Simulation summary

HISS+SOC gives a neutral Se vacancy (site 2 of 2) in Pb8S4Se3Te [P-1] (32-atom cell) a calculated E_gap (HOMO-LUMO) of 0.073 eV.

GAM predicts that CdHgSe₂ [I4̄2d, no. 122] has a calculated E_gap (HOMO-LUMO) of 0.000 eV.

HSE predicts that ruthenium incorporated on the tin sublattice (Ru_Sn) in NaCl-type tin monoselenide (1 in 16) has a calculated E_gap (HOMO-LUMO) of 0.117 eV.

DFT-LDA predicts that arsenic incorporated on the selenium sublattice (As_Se) in MgHg₃Se₂Te₂ [Cmm2, no. 35] (1 in 8) has a calculated E_gap (HOMO-LUMO) of 0.000 eV.

HSE gives sulfur incorporated on the chlorine sublattice (S_Cl) in double perovskite cesium sodium bismuth chloride (1 in 18) (remark: doubtful: the cell's symmetry or starting geometry may have kept it from a lower structure) a calculated E_gap (HOMO-LUMO) of 0.000 eV.

HSE predicts that silicon incorporated on the arsenic sublattice (Si_As) (site 2 of 3) in CuSn₂As₃ [Cc, no. 9] (1 in 18) has a calculated E_gap (HOMO-LUMO) of 0.000 eV.

DFT-LDA predicts that a neutral tellurium monovacancy (V_Te) (site 3 of 3) in W₂Mo₂S₅Te₃ [P3m1, no. 156] (48-atom cell) has a calculated E_gap (HOMO-LUMO) of 0.000 eV.

HSE gives rhenium incorporated on the tantalum sublattice (Re_Ta) in rhombohedral Ba₂BiTaO₆ (1 in 4) a calculated E_gap (HOMO-LUMO) of 1.322 eV, a net μ_spin per cell of 2 Bohr magnetons and a largest atomic spin magnetic moment of 1.633 Bohr magnetons.